Simulation summary

- MgNbFeCo [P4/mmm], 2 + 2 superlattice: LDA E<sub>f</sub> -0.08 eV per atom
- HfTiInAl [P4mm]: LDA (remark: doubtful: it includes the strain energy of another functional's geometry) E<sub>f</sub> -0.31 eV per atom
- Ba<sub>2</sub>Mg<sub>4</sub>CoPt [Amm2], 1 + 1 superlattice: r2SCAN (remark: doubtful: it includes the strain energy of another functional's geometry) E<sub>f</sub> -0.22 eV per atom
- Ti<sub>4</sub>CrWGa<sub>4</sub> [P4/m]: PBEsol net magnetization 0.23 μB/atom
- CsAuHgSe2 [Cmme]: PBEsol E<sub>f</sub> -0.52 eV per atom
- CoSe, sheet, two layers, parallel, Se over Se: LDA work function Φ 4.38 eV
- Mo4AlRuN2 [P-6m2], 2 + 2 superlattice: PET-MAD-S 1.6 (machine-learned potential) atomic volume 12.5 Å³/atom
- ZrCuSiP [P4/nmm]: optB88-vdW theoretical bandgap energy 0.00 eV